Calculated properties

Within rSCAN, Co2BaCl6 [P-31m] is found to have a magnetization M of 0.67 μ_B/atom.